## CoVAs (Pnma, orthorhombic)
r2SCAN results
volume: 12.9 Å³ per atom

## La₅O₁₀Se₂Cl₃ (C2/m, monoclinic)
r2SCAN results
volume: 18.5 Å³ per atom

## Ag₂LaBr₅ (C2/c, monoclinic)
r²SCAN+rVV10 results
volume: 30.4 Å³ per atom

## In₅NaS₈ (F-43m, cubic)
r2SCAN results
volume: 23.5 Å³ per atom

## In₂CsCl₃ (Pmc2₁, orthorhombic)
r²SCAN+rVV10 results
volume: 32.6 Å³ per atom

## Nb₅O₁₂F (Pmma, orthorhombic)
r2SCAN results
volume: 12.1 Å³ per atom

## Co₂La₅Ge (I4/mcm, tetragonal)
r2SCAN results
volume: 26.5 Å³ per atom

## ScMnKF₆ (P-31c, trigonal)
r²SCAN+U results
volume: 16.6 Å³ per atom

## Au₃Ba₈N (C222, orthorhombic)
r2SCAN results
volume: 45.9 Å³ per atom

## ZnCu₄Mg (F-43m, cubic)
r2SCAN results
volume: 13.4 Å³ per atom

## Fr₂NaCmCl₆ (Fm-3m, cubic)
r²SCAN+rVV10 results
volume: 31.5 Å³ per atom

## Bi₃PdCa (Amm2, orthorhombic)
r²SCAN+rVV10 results
volume: 28.2 Å³ per atom